DFT results

We ran GGA-PBEsol on GaIn3As4 (No. 10) (at 6 gigapascals) and found that its volume per atom is 20.4 A^3/atom.

We ran GGA-PBEsol on MgCdZn2O4 (No. 25) (remark: doubtful) and found that its hole effective mass (harmonic mean over directions) is 0.536 m0.

When BaZn2O3 (No. 71) is calculated with GGA-PBEsol, the lowest optical-branch frequency at the BZ center (negative for an imaginary mode) is 88.59 cm⁻¹.

When CsInC2S6 (R-3) is calculated with PET-OMat-S (machine-learned potential), the formation energy per atom is -0.17 eV/atom.

When V2In (I4/mmm) is calculated with GGA-PBEsol, the elastic-constant Debye temperature T_D is 454.6 K.

When TaFeIr2 (No. 119) is calculated with r²SCAN (remark: not the ground state), the lowest optical-branch frequency at the BZ center (negative for an imaginary mode) is 117.1 cm⁻¹.

When Sc3Pt2Zn (No. 123) is calculated with PET-OMat-S (machine-learned potential), the C44 is 53.31 GPa, the Poisson's ratio (Voigt–Reuss–Hill average) is 0.318, the longitudinal sound speed in the polycrystalline material is 4.336 km/s, the polycrystalline transverse sound velocity is 2.241 km/s and the elastic-constant Debye temperature T_D is 283.6 K.

We ran HSE06+D3(BJ) on rhombohedral bismuth telluride (No. 166) (at 3 gigapascals) and found that its calculated smallest direct gap is 0.618 eV. In experiments on Bi2Te3 (R-3m) at ambient pressure, the smallest direct gap is 0.18 eV.

When PbCdSn2Se4 (P2/m) (+1.5% uniaxial strain along [100]) is calculated with GGA-PBEsol (remark: without LO-TO splitting), the highest Γ-point phonon frequency is 151 cm⁻¹.

We ran GGA-PBEsol on Nb2MoO8 (No. 1) (ε_biax = +0.8% in the (001) plane) and found that its static dielectric constant κ is 23.0.

We ran HSE on Cs2RbMg3H9 (No. 166) and found that its calculated band gap E_g is 3.81 eV.

When SrMg3Ga (No. 63) is calculated with PET-MAD-S 1.6 (machine-learned potential) (remark: doubtful: the cell and its end members may not have kept one structure), the excess enthalpy over a mechanical mixture of I4/mmm SrGa4 and I4/mmm SrMg4 is -78.16 meV atom⁻¹.

When calcium telluride (No. 194) (uniaxially strained by +1.5% along [1-100]) is calculated with r²SCAN, the mean ε_trans is -0.365 %.

When SrGa2SiN4 (No. 121) is calculated with PET-MAD-S 1.6 (machine-learned potential), the formation energy per atom is -0.84 eV/atom.

When Sc2CuAgSe4 (No. 8) (at 3 gigapascals) is calculated with GGA-PBEsol, the lowest optical-branch frequency at the BZ center (negative for an imaginary mode) is 63.34 cm⁻¹.

We ran N12 on YCuOSe (No. 129) and found that its lowest optical-branch frequency at the BZ center (negative for an imaginary mode) is 59.61 cm⁻¹, its mean electronic dielectric constant ε_∞ is 7.886 and its static refractive index n(0) averaged over directions is 2.808.

When HfTiSb (No. 129) is calculated with HSE12s, the calculated band gap E_g is 0.00 eV.

When In2GaAlAs4 (I-4) is calculated with r²SCAN, the calculated smallest direct gap is 0.878 eV.

When MnRh (No. 51) is calculated with r²SCAN (remark: not the ground state; doubtful), the formation energy per atom is 0.16 eV/atom.

We ran r²SCAN on Zr3SeS2 (R32) and found that its volume per atom is 18.7 A^3/atom.

When In3B2NP4 (No. 160) is calculated with PET-MAD-S 1.6 (machine-learned potential), the lowest optical-branch frequency at the BZ center (negative for an imaginary mode) is 47.24 cm⁻¹.

We ran LDA on Nb2CdCl6 (No. 12) and found that its formation energy per atom is -1.57 eV/atom.

When GeSiS4 (No. 82) is calculated with GGA-PBEsol, the static dielectric constant κ is 8.6.

When gahnite (zinc aluminate) (-2.25% [111] uniaxial strain, lateral dimensions fixed) is calculated with GGA-PBEsol, the lowest optical-branch frequency at the BZ center (negative for an imaginary mode) is 190.8 cm⁻¹, the mean electronic dielectric constant ε_∞ is 3.458, the static refractive index n(0) averaged over directions is 1.860 and the birefringence (n_e − n_o) is -0.013. In experiments on unstrained ZnAl2O4 (gahnite (spinel), Fd-3m), the refractive index is 1.805 (at 589 nm, natural mineral).

When TiTaSnSe6 (No. 156) is calculated with r²SCAN+D3(BJ), the theoretical density is 6.476 g/cm^3, the average nearest-neighbor distance ⟨d_NN⟩ is 2.614 angstrom, the lattice constant a is 3.625 angstrom, the c is 18.50 angstrom and the average Ti-site bond length (6 nearest neighbors) is 2.567 angstrom.

We ran HISS on Ti2FeCoAl8 (No. 139) and found that its calculated band gap E_g is 0.00 eV.

We ran PBEsol+DMFT on Mg2PdO4 (No. 65) and found that its largest paramagnetic-state d-shell local moment at long times is 0.039 μ_B and its highest instantaneous on-site magnetic moment of the d electrons is 1.095 μ_B.

We ran rev-vdW-DF2 on Hf3Sn (No. 223) and found that its bulk modulus B is 116 GPa.

We ran HSE on NiB (Cmcm) (-1.5% uniaxial strain along [010]) (remark: without LO-TO splitting) and found that its highest Γ-point phonon frequency is 805 cm⁻¹.

When Li2NaTaS4 (No. 111) (ε_biax = +1.5% in the (001) plane) is calculated with r²SCAN, the calculated band gap E_g is 3.50 eV.

When BaCaMg2Au4Sn2 (No. 21) is calculated with GGA-PBEsol, the volume per atom is 23.7 A^3/atom.

We ran rVV10 on TaWV2S8 (No. 25) (ε_biax = +0.8% in the (010) plane) and found that its net spin moment is 0.15 Bohr magnetons per atom.